DFT results

Formula, Symmetry, Case, Theory, Remark, Density of states within about 0.4 eV of the Fermi level [states/eV per atom]
HfNb₂V₃N₆, "P3m1, no. 156", "molybdenum substitutional on niobium (site 2 of 2), substituted fraction x = 1/8", DFT-PBEsol, -, 0.377
NbPt₃, "I4/mmm, no. 139", "palladium substitutional on platinum (site 1 of 2), doped with 16.7% palladium", AM05, -, 0.515
ScV4Al8, I4/mmm, -, DFT-PBEsol, doubtful: it relaxed to a cell whose proportions differ from the given one's by over 8%, 0.712
Y8GaGe3Te4, R-3m, "neutral Ge-on-Te antisite (site 2 of 2), 32-atom cell", DFT-PBEsol, -, 0.504
Sr₂P, "Fd3̄m, no. 227", -, optB88-vdW, -, 0.420
Ti6GaSn2, P31m, "neutral Sn vacancy, 27-atom cell", DFT (r2SCAN), -, 1.018
GaB3N2P2, Cm, "Si substituting for Ga (3-fold site), 1 in 4", rVV10, -, 0.144
Sr₂Cu₃O₅, "Cmmm, no. 65", "bromine substitutional on oxygen (site 1 of 3), doped with 10% bromine", MS-PBEl, -, 0.157
VNi₂Al, "Fm3̄m, no. 225", -, hybrid DFT (HSE06), -, 0.512
V3Pd4, P6/mmm, -, hybrid DFT (HSE06), -, 0.694
Ag2CuAl2, Imm2, "neutral Cu-on-Ag antisite (next to 6 Ag, 2 Al and 4 Cu), 35-atom cell", DFT-PBEsol, -, 0.307
V14MoIr, P4/mmm, "neutral V vacancy (site 1 of 5), 32-atom cell", DFT-PBEsol, -, 1.288